First-principles data

crystal  space group  system  theory  remark  result
ZnEt2 adsorbed on Cu(100), with half a layer of Cl in fourfold hollows (c(2×2))  -  coverage 0.99 per nm², intact  r2SCAN+rVV10  -  deformation energy of the surface 0.01 eV; deformation energy of the adsorbate 0.00 eV; interaction energy of the deformed adsorbate and surface -0.53 eV; nonlocal dispersion term of the adsorption energy -0.37 eV
O interstitial near the amorphous Al₂O₃/amorphous InGaZnO₄ interface  -  1.5 Å into the amorphous InGaZnO4 from interface 2, bonded to 1 In + 2 O at charge +2, bonded to 1 Al + 1 Ga + 1 In + 1 Zn at charge -2, Fermi level at the VBM of amorphous InGaZnO4, against O2 molecules  r2SCAN meta-GGA  one site in one model; its depth differs with its charge; not checked against measurements  formation energy (charge -1) 1.62 eV
GaN (gallium nitride)  -  complex of a Si-for-Ga substitution and a Cd-for-Ga substitution (SiGa–CdGa), charge 0  r2SCAN meta-GGA  -  Bader charge of Ga (mean over 4 atoms 4.2 Å from the defect's centre) 1.61 e; Bader charge of Ga (one atom 4.8 Å from the defect's centre) 1.61 e
cubic Y2O3  Ia-3  Hf on Y's site next to interstitial H, charge -1, spin 1/2, on the Y site with 6 O at a mean 2.28 Å, about C1 symmetry, nucleus: Hf with 6 O at 2.06 to 2.14 Å, part of the defect, 3.52 Å from the atom with the most spin  r2SCAN on HSE06 geometries  -  net spin on the atom (in its Voronoi cell) 0.004 electrons